First-principles data

r²SCAN gives the (100) surface plane of ordered Ga₀.₂₅Al₀.₇₅As (space group P4̄3m) an adsorption energy of whole NH3 in r2SCAN of -1.28 eV.
r²SCAN predicts that Cr₅Ge₃ (space group Cc) has a largest atomic moment of 3.28 μB, a magnetisation of 0.00 T, a size of the spin polarisation at Fermi level of 0.00 % and a lead of parallel spins over the best other order of -128 meV per magnetic atom.
the study of adsorption in HSE06+D4 (starting from r²SCAN's structures) gives the (001) surface of ZrRh2 (space group Pnma) an adsorption energy of H by HSE06+D4 of -1.08 eV, an adsorption energy of OH by HSE06+D4 of -1.13 eV and an adsorption energy of H less that of OH by HSE06+D4 of 0.04 eV.
LDA predicts that Y₂Mg₂Ni (space group I4/mmm) has a shear modulus of 30 GPa and a Young's modulus of 78 GPa.
HSE06 gives BaCa₂Pb₄S₇ (space group C2/m) (carriers: holes) a hole mass in HSE06, in the lightest direction of 0.33 mₑ, a hole mass in HSE06, in the heaviest direction of 1.13 mₑ, an assured density-of-states mass of the holes in HSE06 of 0.55 mₑ, a complexity factor of the holes in HSE06 of 1.0, an assured complexity factor of the holes in HSE06 of 1.0 and a least vertical distance from the holes' band to the next, near its edge, in HSE06 of 0.27 eV.
r²SCAN gives CdCO3 (space group Cmcm) a density of 4.80 g/cm³ and a cohesive energy of 4.88 eV/atom. Measurements on CdCO3 (hexagonal, R-3c) find a density of 5.026 g/cm³.
r²SCAN gives the (111) surface plane of bismuth scandium oxide (BiScO₃) (space group C2/c) (remark: with the H2O split) an adsorption energy of H2O of -1.11 eV.
r²SCAN+U gives NiSb₂O₄ (space group P4₂/mbc) a shear modulus of 22 GPa and a Young's modulus of 59 GPa.
GW (G₀W₀@r²SCAN) predicts that defect chalcopyrite cadmium selenogallate (start: r²SCAN) has a theoretical band gap of 2.80 eV. Experiment gives it a band gap of 2.43 eV (single crystal, photoelectric measurements).
r²SCAN gives the (114) surface plane of MgBeSn₂P₄ (space group I4̄) (remark: may be polar) a surface energy of 0.91 J/m2.
HSE06 gives La₅Al₃Ti₃O₁₈ (space group C2/m) a volume of 11.6 Å³/atom.
DD-RSH-CAM gives monticellite (calcium magnesium orthosilicate) (space group Pnma) a theoretical band gap of 8.89 eV.
r²SCAN gives Hf₄Zr₅N₁₀ (space group P6₃/mmc) a volume of 12.1 Å³/atom.
r²SCAN predicts that CuZr₂N₃ (space group R3̄m) has a shear modulus of 57 GPa and a Young's modulus of 155 GPa.
r²SCAN+rVV10 predicts that the (101̄) surface plane of CaYSi₂Te₆ (space group P2₁) has a work function of 5.32 eV.
r²SCAN+rVV10 gives Cu3Ga5As2Te6 (space group I-43m) a theoretical band gap of 0.20 eV.